Computed values

compound & space group & functional & hole effective mass (harmonic mean over directions) [m0] \\
\hline
SbSeCl & C2/m & r2SCAN+D3(BJ)-ATM & 0.564 \\